Relaxed structures from a DFT study of Cu on In's site at the perfect screw dislocation in InP (F-43m)

They can include metastable forms and reference structures, such as a clean host or a free molecule. Learned potentials proposed many of the starting structures, and made any amorphous part.

The defect in the dipole's cell (CuIn287P288), relaxed in r2SCAN:
576
Lattice="22.1075 -20.4519 2.0873 21.4886 20.4519 -2.0897 0 0 16.707" pbc="T T T"
In 31.306 10.64 -1.028
P 14.406 9.716 -0.798
P 28.876 9.851 -0.811
In 14.394 7.161 -0.706
P 26.475 6.439 -0.615
P 21.645 9.808 -0.575
In 16.817 10.581 -0.645
In 24.052 10.677 -0.62
P 16.814 13.138 -0.606
In 26.459 14.109 -0.64
P 19.25 6.376 -0.545
In 21.656 7.255 -0.527
P 24.052 13.237 -0.542
In 19.218 14.012 -0.517
In 19.277 3.828 -0.382
P 19.195 16.567 -0.345
In 21.59 17.458 -0.326
In 42.377 0.411 0.026
P 21.501 20.005 -0.023
In 6.023 0.5 0.107
In 31.259 0.557 0.184
P 26.751 -3.787 0.415
In 14.697 -3.077 0.413
P 5.917 3.039 0.417
In 29.167 -2.915 0.511
In 37.412 3.739 0.452
P 35.01 2.82 0.633
P 12.347 -4.05 0.738
In 8.326 3.852 0.679
In 12.283 -6.569 0.819
P 8.328 6.419 0.784
P 31.642 -7.214 0.857
In 32.545 7.226 0.921
P 10.754 9.777 1.017
P 32.539 9.789 1.027
In 10.748 7.212 1.131
P 9.836 -7.253 1.182
In 34.047 -6.378 1.229
P 30.103 6.501 1.25
In 13.181 10.582 1.249
P 34.001 -3.783 1.335
In 30.118 3.969 1.327
In 27.688 10.702 1.321
P 13.229 2.889 1.379
P 15.616 6.335 1.419
P 27.697 13.266 1.412
P 11.15 -0.615 1.52
In 18.027 7.202 1.527
In 25.275 7.288 1.487
P 18.02 9.758 1.465
P 25.276 9.844 1.459
In 20.427 10.631 1.517
In 15.592 13.989 1.468
P 4.945 -3.783 1.643
In 36.446 -3.045 1.631
In 7.342 -2.877 1.564
P 27.731 3.03 1.631
In 15.626 3.779 1.582
P 22.869 6.412 1.572
P 20.422 13.187 1.575
In 22.827 14.059 1.566
P 20.491 2.969 1.738
In 22.889 3.859 1.731
P 22.795 16.615 1.746
P 36.261 -0.497 1.975
In 13.458 0.381 2.002
In 27.703 0.467 1.98
P 18.199 -0.467 2.112
P 25.326 -0.395 2.069
In 20.588 0.427 2.062
In 38.701 0.369 2.086
In 2.387 0.457 2.083
P 7.238 -0.354 2.173
P 20.808 -17.491 2.406
In 23.208 -16.599 2.414
P 23.1 -3.827 2.393
In 18.28 -3.016 2.386
P 15.883 -3.897 2.527
In 25.499 -2.934 2.451
P 38.653 2.911 2.505
In 4.718 3.881 2.523
P 23.182 -14.043 2.566
In 18.326 -13.265 2.607
In 25.59 -13.171 2.645
In 20.734 -9.824 2.615
P 20.728 -7.264 2.56
In 23.134 -6.383 2.57
P 15.917 -14.146 2.712
P 18.326 -10.703 2.669
P 25.595 -10.608 2.672
P 28.011 -7.169 2.723
In 15.892 -6.453 2.666
P 30.467 -3.751 2.71
In 11.037 -3.022 2.697
In 28.006 -9.731 2.814
P 9.551 3.125 2.839
In 33.786 3.764 2.834
In 13.478 -9.864 2.886
P 13.488 -7.309 2.922
In 30.437 -6.327 2.907
P 33.779 6.335 2.952
In 9.485 0.589 3.089
In 31.286 0.587 3.137
In 31.32 10.667 3.157
P 35.292 -7.314 3.3
In 8.626 -6.333 3.316
P 11.983 6.346 3.27
P 31.347 3.123 3.386
In 11.987 3.775 3.392
In 28.894 7.301 3.387
P 14.386 9.758 3.384
P 28.894 9.858 3.396
P 8.664 -3.758 3.516
In 32.846 -3.024 3.527
In 14.394 7.195 3.476
In 16.806 10.595 3.545
In 26.458 14.097 3.53
P 19.24 6.359 3.633
P 26.483 6.451 3.579
P 21.643 9.799 3.605
In 24.051 10.666 3.564
P 16.797 13.156 3.572
P 24.053 13.225 3.632
P 37.688 -3.906 3.698
P 16.851 2.918 3.719
In 26.51 3.896 3.707
In 21.645 7.247 3.655
In 19.207 14.02 3.671
In 3.705 -2.95 3.778
In 40.086 -3.029 3.839
P 24.103 3.034 3.847
In 19.257 3.807 3.798
P 19.175 16.578 3.839
In 21.574 17.466 3.859
P 40.004 -0.478 4.115
P 29.034 -0.351 4.054
In 16.892 0.384 4.136
P 14.456 -0.49 4.249
P 3.536 -0.414 4.163
P 21.806 -0.431 4.164
In 35.265 0.37 4.225
In 42.394 0.416 4.163
In 5.908 0.457 4.249
In 24.177 0.483 4.153
P 21.465 20.015 4.165
P 24.426 -17.448 4.483
In 19.571 -16.655 4.516
P 19.499 -3.871 4.483
In 21.894 -2.979 4.464
In 19.519 -6.426 4.646
P 26.742 -3.77 4.586
In 14.633 -3.035 4.588
P 5.943 3.021 4.596
P 19.552 -14.095 4.679
P 26.802 -14.015 4.74
In 21.959 -13.211 4.66
P 21.957 -10.65 4.705
In 24.368 -9.774 4.747
P 17.117 -7.305 4.739
P 24.363 -7.211 4.676
In 29.145 -2.872 4.664
P 32.951 -0.617 4.705
In 37.432 3.761 4.65
In 14.709 -13.292 4.839
In 17.116 -9.862 4.772
In 26.773 -6.333 4.778
P 35.031 2.88 4.848
In 29.21 -13.165 4.926
P 14.71 -10.735 4.929
P 29.214 -10.608 4.92
P 12.194 -3.781 4.888
In 8.325 3.966 4.901
P 31.644 -7.248 5.04
In 12.23 -6.375 4.989
P 8.315 6.5 4.974
In 32.54 7.21 5.089
In 31.639 -9.807 5.156
P 10.765 9.792 5.201
P 32.541 9.776 5.199
In 10.755 7.229 5.307
P 9.832 -7.217 5.365
In 34.097 -6.573 5.409
P 30.12 6.421 5.439
P 34.152 -4.054 5.489
In 30.122 3.855 5.546
In 13.196 10.584 5.48
In 27.652 10.706 5.506
P 13.211 2.826 5.59
P 15.605 6.314 5.589
P 18.026 9.758 5.634
P 27.677 13.26 5.594
In 7.365 -2.923 5.715
In 18.015 7.202 5.702
In 25.256 7.295 5.674
P 25.24 9.849 5.663
In 20.454 10.604 5.728
P 20.434 13.174 5.738
In 15.608 13.96 5.684
In 22.834 14.061 5.743
P 4.954 -3.799 5.812
In 36.509 -3.095 5.819
P 27.71 3.047 5.811
In 15.61 3.752 5.768
P 22.838 6.458 5.782
P 20.491 2.98 5.914
In 22.879 3.896 5.921
P 22.81 16.622 5.91
In 9.46 0.553 6.041
In 27.821 0.508 6.12
P 36.572 -0.552 6.184
P 18.194 -0.476 6.208
P 25.415 -0.378 6.248
In 20.573 0.431 6.202
P 7.122 -0.415 6.3
In 38.907 0.373 6.281
In 2.37 0.455 6.296
In 13.352 0.344 6.435
In 18.267 -3.021 6.544
P 20.805 -17.491 6.576
In 23.204 -16.605 6.583
P 23.117 -3.818 6.58
In 25.517 -2.921 6.638
P 23.183 -14.047 6.739
P 20.735 -7.257 6.744
P 15.872 -3.91 6.658
P 38.691 2.905 6.684
In 4.713 3.879 6.673
In 18.335 -13.254 6.788
In 25.589 -13.172 6.823
P 25.585 -10.613 6.847
In 20.74 -9.817 6.796
In 15.889 -6.466 6.825
In 23.143 -6.377 6.751
P 15.929 -14.128 6.906
P 18.331 -10.693 6.854
P 27.992 -7.196 6.893
P 30.415 -3.793 6.851
In 13.475 -9.871 7.022
In 27.999 -9.757 6.986
P 13.477 -7.312 7.018
P 32.95 -0.616 6.968
P 9.54 2.988 6.969
In 33.741 3.774 7.036
In 30.411 -6.353 7.071
In 11.042 -3.13 7.129
P 33.765 6.343 7.134
In 31.308 10.642 7.331
P 11.967 6.339 7.441
In 8.604 -6.354 7.508
In 32.848 -3.133 7.451
In 11.939 3.774 7.544
In 28.882 7.302 7.531
P 35.292 -7.311 7.564
P 11.15 -0.614 7.611
P 31.34 2.991 7.61
P 14.44 9.716 7.565
P 28.881 9.852 7.559
P 8.614 -3.795 7.73
In 14.391 7.165 7.651
In 26.457 14.109 7.713
P 19.236 6.393 7.815
P 26.478 6.444 7.752
In 16.886 10.535 7.783
In 23.948 10.68 7.753
P 16.839 13.107 7.761
P 24.056 13.242 7.816
P 37.682 -3.932 7.93
In 3.721 -2.938 7.946
P 16.883 2.937 7.899
In 26.503 3.89 7.909
In 21.604 7.367 7.86
P 21.51 9.931 7.937
In 19.271 13.916 7.895
P 24.095 3.03 8.017
In 19.273 3.844 7.976
P 19.211 16.504 8.031
In 21.588 17.443 8.033
In 40.085 -3.073 8.057
In 35.156 0.333 8.146
P 3.623 -0.397 8.338
P 21.769 -0.424 8.329
P 28.919 -0.41 8.28
In 17.098 0.41 8.309
In 24.16 0.477 8.293
P 21.499 19.994 8.332
P 14.769 -0.533 8.4
P 40.004 -0.517 8.386
In 42.377 0.405 8.382
In 6.023 0.5 8.461
In 31.261 0.555 8.537
In 21.877 -2.973 8.634
P 24.417 -17.446 8.66
In 19.593 -16.642 8.697
P 19.477 -3.861 8.655
In 21.968 -13.21 8.835
In 19.507 -6.42 8.822
P 26.752 -3.79 8.767
In 14.698 -3.075 8.766
P 5.917 3.04 8.77
In 37.414 3.734 8.808
P 19.562 -14.088 8.857
P 26.805 -14.014 8.917
P 21.961 -10.652 8.883
In 24.369 -9.778 8.926
P 17.1 -7.293 8.918
P 24.363 -7.219 8.856
In 29.167 -2.917 8.865
In 14.695 -13.27 9.019
In 17.103 -9.855 8.951
In 26.773 -6.347 8.955
P 35.011 2.818 8.988
In 8.326 3.852 9.032
In 29.208 -13.142 9.136
P 14.687 -10.703 9.106
P 29.219 -10.586 9.108
P 12.348 -4.049 9.091
P 8.329 6.42 9.137
P 31.639 -7.216 9.214
In 12.284 -6.567 9.172
In 31.65 -9.785 9.335
In 32.547 7.227 9.274
P 10.763 9.779 9.37
P 32.544 9.789 9.381
P 9.837 -7.25 9.536
In 10.749 7.213 9.484
In 34.043 -6.38 9.592
P 30.107 6.5 9.604
In 13.197 10.576 9.601
P 33.999 -3.784 9.692
P 13.23 2.89 9.732
In 30.121 3.968 9.679
In 27.654 10.705 9.673
P 15.616 6.339 9.77
In 25.254 7.31 9.84
P 18.252 9.799 9.818
P 25.236 9.862 9.812
P 27.694 13.268 9.766
In 15.613 13.973 9.822
In 7.342 -2.876 9.918
P 11.15 -0.614 9.874
In 15.627 3.786 9.936
P 22.842 6.455 9.923
In 18.007 7.268 9.88
Cu 20.423 10.622 9.869
P 20.491 12.941 9.925
In 22.787 14.034 9.919
P 4.947 -3.782 9.996
In 36.443 -3.048 9.996
P 27.736 3.027 9.984
P 20.488 2.979 10.09
In 22.875 3.894 10.089
P 22.793 16.6 10.101
P 36.259 -0.499 10.333
In 27.705 0.465 10.332
P 25.331 -0.403 10.42
In 2.386 0.45 10.438
In 13.458 0.384 10.356
In 20.589 0.433 10.417
In 38.7 0.363 10.449
P 18.2 -0.463 10.465
P 7.238 -0.353 10.527
P 23.101 -3.83 10.746
In 18.282 -3.013 10.741
P 20.808 -17.496 10.762
In 23.208 -16.603 10.768
In 25.501 -2.941 10.804
P 23.181 -14.046 10.92
P 20.728 -7.265 10.914
In 23.133 -6.386 10.923
P 15.885 -3.895 10.88
P 38.653 2.906 10.863
In 4.718 3.878 10.877
In 18.327 -13.267 10.962
In 25.589 -13.173 10.999
P 18.326 -10.705 11.023
P 25.591 -10.611 11.026
In 20.734 -9.826 10.969
In 15.893 -6.451 11.02
P 15.918 -14.149 11.067
P 28.007 -7.172 11.077
P 30.464 -3.753 11.063
In 11.037 -3.021 11.051
In 13.481 -9.863 11.239
In 28.001 -9.734 11.168
P 9.552 3.126 11.193
In 33.785 3.766 11.187
P 13.49 -7.307 11.275
In 30.433 -6.328 11.26
P 33.779 6.336 11.305
In 9.485 0.59 11.442
In 31.284 0.587 11.491
In 31.315 10.667 11.505
P 11.983 6.347 11.624
P 35.303 -7.317 11.653
In 8.624 -6.333 11.669
P 31.348 3.122 11.74
In 11.988 3.776 11.745
In 28.889 7.299 11.734
P 14.427 9.759 11.724
P 28.889 9.857 11.735
In 14.395 7.199 11.824
P 21.504 9.915 11.794
In 16.885 10.559 11.829
P 8.665 -3.758 11.869
In 32.842 -3.022 11.879
P 26.479 6.451 11.918
In 23.943 10.673 11.895
P 16.829 13.13 11.912
In 26.455 14.099 11.883
P 19.229 6.37 11.972
In 21.597 7.352 11.978
P 24.054 13.233 11.984
In 19.269 13.94 11.959
P 37.693 -3.917 12.052
In 3.702 -2.961 12.132
P 16.851 2.921 12.072
In 26.51 3.898 12.053
In 40.098 -3.053 12.196
P 24.107 3.027 12.18
In 19.254 3.817 12.151
P 19.19 16.525 12.177
In 21.57 17.458 12.208
P 29.034 -0.352 12.407
P 40.007 -0.495 12.471
P 3.534 -0.422 12.518
P 21.806 -0.434 12.515
In 16.892 0.385 12.491
In 42.392 0.409 12.518
In 24.179 0.478 12.498
P 21.464 20.009 12.519
P 14.456 -0.489 12.602
In 35.261 0.374 12.578
In 5.906 0.454 12.603
P 24.425 -17.454 12.837
P 19.499 -3.871 12.837
In 21.895 -2.982 12.816
In 19.571 -16.658 12.871
P 26.741 -3.775 12.939
In 14.633 -3.034 12.942
P 5.942 3.019 12.95
P 19.552 -14.098 13.034
In 21.959 -13.214 13.014
P 24.361 -7.214 13.03
In 19.519 -6.427 13
In 29.143 -2.873 13.017
In 37.428 3.768 13.003
P 26.801 -14.017 13.093
P 21.956 -10.653 13.06
In 17.116 -9.862 13.126
In 24.367 -9.776 13.101
P 17.117 -7.305 13.092
In 26.772 -6.336 13.131
P 32.949 -0.616 13.058
In 14.709 -13.29 13.191
P 12.194 -3.781 13.241
P 35.029 2.884 13.202
In 29.21 -13.165 13.279
P 14.712 -10.734 13.282
P 29.215 -10.608 13.272
In 12.229 -6.375 13.342
In 8.325 3.966 13.255
P 8.316 6.501 13.328
P 31.644 -7.247 13.391
In 32.537 7.21 13.441
In 31.641 -9.807 13.504
P 10.772 9.794 13.545
P 32.538 9.776 13.547
P 9.831 -7.217 13.718
In 10.757 7.231 13.659
In 34.098 -6.571 13.751
P 34.151 -4.052 13.838
P 30.117 6.42 13.787
In 13.205 10.589 13.804
In 27.647 10.705 13.836
P 13.211 2.825 13.943
In 30.119 3.854 13.898
P 15.607 6.313 13.941
P 27.675 13.258 13.946
In 25.25 7.29 14.01
P 18.03 9.753 13.987
P 25.231 9.846 13.964
In 20.458 10.606 14.004
In 15.614 13.968 13.998
In 7.366 -2.922 14.068
In 15.61 3.751 14.121
P 22.836 6.447 14.066
In 18.019 7.198 14.051
P 20.431 13.175 14.102
In 22.831 14.063 14.086
P 4.956 -3.798 14.167
In 36.508 -3.09 14.162
P 27.708 3.046 14.159
In 22.879 3.888 14.241
P 20.491 2.973 14.259
P 22.81 16.623 14.265
In 9.461 0.553 14.394
P 36.57 -0.547 14.533
In 27.819 0.508 14.471
P 18.194 -0.478 14.561
P 25.416 -0.383 14.595
In 20.574 0.426 14.553
In 38.904 0.384 14.626
In 2.369 0.451 14.649
P 7.122 -0.414 14.654
In 13.352 0.344 14.789
P 20.805 -17.496 14.931
In 23.204 -16.608 14.938
P 23.117 -3.82 14.933
In 18.266 -3.023 14.898
P 15.872 -3.912 15.011
In 25.517 -2.924 14.989
P 38.688 2.914 15.033
In 4.713 3.878 15.027
P 23.182 -14.05 15.094
In 18.334 -13.252 15.141
P 20.735 -7.258 15.098
In 23.142 -6.378 15.104
In 25.589 -13.173 15.176
P 18.331 -10.692 15.207
P 25.586 -10.614 15.201
In 20.74 -9.817 15.15
P 27.992 -7.196 15.248
In 15.888 -6.467 15.178
P 30.413 -3.792 15.204
P 15.927 -14.124 15.258
In 28 -9.757 15.339
P 32.948 -0.615 15.321
P 9.541 2.988 15.322
In 13.473 -9.871 15.374
P 13.476 -7.312 15.371
In 30.411 -6.353 15.421
In 33.738 3.776 15.389
In 11.041 -3.131 15.483
P 33.762 6.344 15.487
In 32.847 -3.132 15.801
P 11.969 6.34 15.796
P 35.297 -7.307 15.903
In 8.603 -6.355 15.861
In 11.939 3.775 15.897
In 28.881 7.3 15.879
P 11.149 -0.615 15.965
P 31.337 2.993 15.964
P 8.614 -3.795 16.083
P 37.684 -3.926 16.268
In 3.721 -2.937 16.298
P 16.883 2.932 16.253
In 26.499 3.884 16.256
In 40.086 -3.057 16.372
P 24.092 3.022 16.351
In 35.156 0.336 16.496
P 28.917 -0.407 16.634
In 24.159 0.472 16.637
P 40.001 -0.505 16.723
P 3.624 -0.397 16.693
P 21.769 -0.429 16.68
In 17.098 0.406 16.662
P 14.768 -0.536 16.754
P 24.417 -17.449 17.014
P 19.477 -3.864 17.009
In 21.877 -2.976 16.986
In 19.592 -16.639 17.05
P 19.563 -14.085 17.209
In 21.968 -13.209 17.189
P 21.962 -10.651 17.236
P 24.364 -7.218 17.21
In 19.507 -6.421 17.175
P 26.805 -14.014 17.271
In 17.101 -9.855 17.304
In 24.371 -9.776 17.28
P 17.099 -7.294 17.271
In 26.774 -6.344 17.309
In 14.692 -13.267 17.372
In 29.208 -13.141 17.489
P 14.684 -10.701 17.459
P 29.223 -10.585 17.46
In 31.656 -9.784 17.683
